Calculated properties

compound, symmetry, system, method, remark, result
WMo3SeTe7, "Pm, No. 6", -, rev-vdW-DF2, -, DOS within ~0.4 eV of EF 0.341 states/eV per atom
ordered Hf0.5Zr0.5O2, "P-4m2, No. 115", "neutral O vacancy (V_O) (10-fold site), 48-atom supercell at +2.4% equibiaxial strain parallel to (001), pure elements as reservoirs", optB86b-vdW, doubtful: it includes the strain energy of another functional's geometry, defect formation enthalpy ΔHf 6.14 eV
MoReS2Te2, "Imm2, No. 44", -, rSCAN, -, DOS within ~0.4 eV of EF 0.382 states/eV per atom
WGeSi, "C2/m, No. 12", "(001) slab, thickness t = 6.0 Å", PBE, -, DOS within ~0.2 eV of EF 0.637 states/eV per atom